Cu5C2S (No. 186); r²SCAN; energy of formation: 0.2 eV/atom
Ta2MoN (No. 129); r²SCAN; energy of formation: -0.7 eV/atom
Y2Rh2IrAuHg2 (No. 47), (011) surface plane; r²SCAN+rVV10; surface energy: 1.7 J/m2
WFe3P2 (No. 31); r²SCAN with spin-orbit coupling in second variation; orbital moment of the most magnetic atom in r2SCAN: 0.077 μB
ZnMn3O4 (No. 121); r²SCAN+U; bulk modulus: 126 GPa
Cu6ZnSn (No. 2); r²SCAN; net moment: 0.0 μB/atom
FeNiSi (No. 62); PBEsol; largest atomic moment: 1.43 μB; magnetisation: 0.54 T; size of the spin polarisation at Fermi level: 70 %; lead of parallel spins over the best other order: 34 meV per magnetic atom
Ti4Cr2AlC5 (P63/mmc); r²SCAN (remark: the magnetic order is undecided); net moment: 0.3 μB/atom
Tl4SnS4 (No. 12); r²SCAN+rVV10; computed band gap: 0.8 eV; vs experiment: Tl4SnS4 (monoclinic): band gap 1.31 eV
MoNi3As3 (No. 55); r²SCAN+rVV10; energy of formation: -0.3 eV/atom
BaIr2O5 (No. 14); r²SCAN; volume: 13 Å³/atom
FePO4-II; the RPA on two polymorphs; correction by the RPA to the energy above the start: 0.0 meV per atom; energy above the start by the RPA: 0.0 meV per atom